Calculated properties

At the r²SCAN+rVV10 level, the UN (01-15) surface (space group R-3m) shows a surface formation energy of 2.15 J m⁻².
At the r2SCAN level, the Li2WReN4 (201) surface (space group Pmma) shows a surface formation energy of 1.69 J m⁻².
At the r2SCAN level, the (110) surface of AgCu2PS4 (space group Pmn21) shows a surface formation energy of 0.23 J m⁻².
At the r2SCAN level, the Ta5N6 (11-23) surface (space group P6_3/mcm) shows a surface formation energy of 2.22 J m⁻².
According to r²SCAN+rVV10, the Pt3Ag2Au4 (001) surface (space group C2/m) has a surface formation energy of 1.36 J m⁻².
At the r2SCAN level, the (001) surface of IrPd20AgGe8Te6 (space group Cm) shows a surface formation energy of 0.32 J m⁻².
At the r2SCAN level, the V9Mn8Fe2 (001) surface (space group I4/mmm) shows a surface formation energy of 2.80 J m⁻².
According to r²SCAN+rVV10, the Nb2WO8 (001) surface (space group Pmmn) has a surface formation energy of 0.77 J m⁻².
According to r2SCAN, the (3-2-12) surface plane of keithconnite (Pd20Te7) has a surface formation energy of 0.88 J m⁻².
At the r2SCAN level, the Ca2HfSiO6 (100) surface (space group P2_1/c) shows a surface formation energy of 1.45 J m⁻².
According to r²SCAN+rVV10, the BaLaSbO (100) surface (space group P4/nmm) has a surface formation energy of 0.76 J m⁻².
According to r2SCAN, the Sc2Sn3Bi (105) surface (space group I4_1/amd) has a surface formation energy of 0.63 J m⁻².